Calculated properties

We ran r²SCANh on BaSrTiSnO6 (F-43m) and found that its calculated largest energy gap near the Fermi level is 4.630 eV and its calculated E_gap (HOMO-LUMO) is 4.630 eV.
When a (001)-oriented Al4GeO8 surface (C2/m) (thickness t = 7.6 Å) is calculated with PBEsol, the electron affinity (EA) is 4.87 eV.